Computed values

Within HSE06@PBE, InGa2P2As (space group Imm2, No. 44) (uniaxially strained by +1.2% along [100]) is found to have a calculated bandgap of 1.52 eV.

Within HSEsol, a sheet of CaCdCl4 is found to have an ionization potential (IP) of 8.98 eV.